Simulation summary

cubic Ta6MnAl (Pm-3)
functional: r2SCAN meta-GGA
site-projected magnetic moment of Ta: -0.19 μ_B
site-projected magnetic moment of Mn: 3.00 μ_B

LiVP2O7 (P21)
functional: r2SCAN+U
site-projected magnetic moment of V: 1.55 μ_B